1. [Co(NH3)3(H2O)3]3+ in water, octahedral, singlet: B3LYP-D4/C-PCM with no outer waters (remark: a species may have a lower form) highest normal-mode frequency (harmonic) 3779 cm-1